1. monoclinic GaAu (P21/m): MACE-MPA-0 (machine-learned potential) formation enthalpy -0.20 eV/atom